{"compound": "a-Al2O3 (7.2 OH/nm²)", "system": "surface Al atom (bonded to 4 O, and to O of the adsorbate; 1.7 Å below the adsorbate-free surface's top heavy atom) beside reacted HCOOH (split into CHO2 (on Al) and H (on O)), coverage 0.90 per nm²", "method": "r²SCAN+rVV10", "remark": "one small patch, and a learned potential made the glass; the surface is metastable, as it has a lower form; other products may be lower", "distance from Al to its nearest bonded O neighbour [angstrom]": 1.82, "maximum bond distance r_max(Al–O) [angstrom]": 1.95, "bond length between surface Al and adsorbate O [angstrom]": 1.84}